Calculations on the (011) surface of Ra3GaN3 (space group Pnma, orthorhombic) with r²SCAN yield an ionization energy of 1.9 eV.
With r²SCAN, we obtain for the (100) surface of NaLi6Pb8Cl24 (space group C2) an ionization energy of 7.2 eV.
With r²SCAN, we obtain for the (001) surface of Hf3N4 (space group Pnma, orthorhombic) an ionization energy of 5.1 eV.
With r²SCAN, we obtain for the (10-1) surface of CsRbSn2P2 (space group P21/m) an ionization energy of 2.7 eV.
With r2SCAN+rVV10, we obtain for the (10-1) surface of K2PtTe3 (space group C2/m) an ionization energy of 3.8 eV.
With r2SCAN+rVV10, we obtain for the (0001) surface of Tl2O (space group P6_3/mmc, hexagonal) an ionization energy of 4.8 eV.
With r²SCAN, we obtain for the (110) surface of Ba2CaMoO6 (space group Fm-3m) an ionization energy of 5.1 eV.
Calculations on the (0001) surface of Bi2Te3 (space group P-3c1, trigonal) with r2SCAN+D4 yield an ionization energy of 5.5 eV. Measurements on Bi2Te3 (R-3m) find an ionisation energy of 5.3 eV (photoemission threshold).
Calculations on the (01-12) surface of Ca2SnTe3 (space group P-3m1) with r2SCAN+rVV10 yield an ionization energy of 4.3 eV.
With r²SCAN, we obtain for the (102) surface of SrTiF6 (space group P4_2/mcm, tetragonal) an ionization energy of 9.5 eV.
Calculations on the (100) surface of needle-like SrHfSe3 (space group Pnma, orthorhombic) with r2SCAN+rVV10 yield an ionization energy of 6.0 eV.
Calculations on the (001) surface of wulfenite (PbMoO4) with r2SCAN+rVV10 yield an ionization energy of 7.2 eV.
With r²SCAN, we obtain for the (10-1) surface of Al2SiO5 (space group C2/m, monoclinic) an ionization energy of 7.5 eV.
With r²SCAN, we obtain for the (114) surface of Zn3CoSe4 (space group P-4m2, tetragonal) an ionization energy of 5.7 eV.
With r²SCAN, we obtain for the (100) surface of SrIn2O4 (space group Pnma, orthorhombic) an ionization energy of 3.4 eV.
With r2SCAN+rVV10, we obtain for the (051) surface of In3Al7Sb10 (space group C222) an ionization energy of 5.0 eV.
Calculations on the (001) surface of Pb2Ta2O7 (space group C2, monoclinic) with r²SCAN yield an ionization energy of 5.0 eV.
With r2SCAN+rVV10, we obtain for the (010) surface of Ge2MoO6 (space group C2/m) an ionization energy of 6.1 eV.
With r²SCAN, we obtain for the (11-1) surface of NaSr3SbO6 (space group C2/c, monoclinic) an ionization energy of 4.4 eV.
Calculations on the (100) surface of BaSrLuH7 (space group C2/c, monoclinic) with r²SCAN yield an ionization energy of 4.3 eV.
With r2SCAN+rVV10, we obtain for the (20-1) surface of GdIn7TeSe19 (space group P2_1, monoclinic) an ionization energy of 5.5 eV.
With r2SCAN+U, we obtain for the (100) surface of Cu3Ti2Nb2O12 (space group Pn-3, cubic) an ionization energy of 7.0 eV.
Calculations on the (100) surface of chopinite Mg3(PO4)2 (space group P2_1/c, monoclinic) with r²SCAN yield an ionization energy of 8.3 eV.
With r2SCAN+rVV10, we obtain for the (001) surface of CdInF3 (space group P4/nmm, tetragonal) an ionization energy of 4.8 eV.
With r2SCAN+rVV10, we obtain for the (110) surface of IrAsSe (space group Pmn21) an ionization energy of 5.2 eV.
With r2SCAN+rVV10, we obtain for the (100) surface of CaSnTe2 (space group Fd-3m) an ionization energy of 4.5 eV.
With r2SCAN+rVV10, we obtain for the (100) surface of CsCuAl2Te4 (space group Ima2, orthorhombic) an ionization energy of 3.1 eV.
With r²SCAN, we obtain for the (11-24) surface of KZnP (space group P6_3/mmc, hexagonal) an ionization energy of 3.6 eV.
Calculations on the (100) surface of KTlZrF8 (space group C2/c, monoclinic) with r²SCAN yield an ionization energy of 9.6 eV.
Calculations on the (30-32) surface of InGaTeO6 (space group P321) with r²SCAN yield an ionization energy of 7.5 eV.
With r²SCAN, we obtain for the (100) surface of Ni2SiO4 (space group Pnma) an ionization energy of 5.2 eV.
With r²SCAN, we obtain for the (100) surface of CdSnO2(OH)2 (space group C2/m, monoclinic) an ionization energy of 5.8 eV.